Computed values

Al₃Hf₅C [P6₃/mcm]
functional: r²SCAN
density: 10.09 g/cm³
energy above competing phases: 66 meV/atom
cohesive energy: 6.10 eV/atom
states at Fermi level: 0.67 per eV per atom

Rh₃KGe₂Sb [I4/mmm], no spin
functional: r2SCAN+rVV10
density: 6.67 g/cm³
cohesive energy: 4.59 eV/atom
states at Fermi level: 0.394 per eV per atom

SnMgBa₆O₂ [Fm-3m]
functional: r2SCAN+rVV10
density: 5.00 g/cm³
energy above competing phases: 49 meV/atom
cohesive energy: 3.83 eV/atom
states at Fermi level: 0.30 per eV per atom

Na4MoFe2As4 [P-42m]
functional: r2SCAN+rVV10
density: 4.41 g/cm³
cohesive energy: 3.38 eV/atom

P-AlTi₃C
functional: GGA-PBE
density: 4.16 g/cm³
cohesive energy: 6.03 eV/atom
states at Fermi level: 0.57 per eV per atom

NpOsPt [Cm]
functional: GGA-PBE
density: 18.72 g/cm³
energy above competing phases: 41 meV/atom
cohesive energy: 6.65 eV/atom
states at Fermi level: 2.41 per eV per atom

CoCuKS₂ [I-4m2]
functional: r²SCAN
density: 3.83 g/cm³
energy above competing phases: -6 meV/atom
cohesive energy: 3.82 eV/atom

VTaP [Pnma]
functional: r²SCAN
density: 10.55 g/cm³
cohesive energy: 6.25 eV/atom
states at Fermi level: 0.572 per eV per atom

CrInSe₃ [P-3m1]
functional: r2SCAN+rVV10
density: 5.47 g/cm³
cohesive energy: 3.59 eV/atom

NaMoS2 [F-43m]
functional: r²SCAN
density: 4.52 g/cm³
cohesive energy: 4.14 eV/atom

silver tetrafluoroaurate [P4/mcc]
functional: r²SCAN
density: 6.98 g/cm³
energy above competing phases: 51 meV/atom
cohesive energy: 2.87 eV/atom

Pb₂BaF₆ [P-3m1]
functional: r²SCAN
density: 6.78 g/cm³
energy above competing phases: 6 meV/atom
cohesive energy: 4.53 eV/atom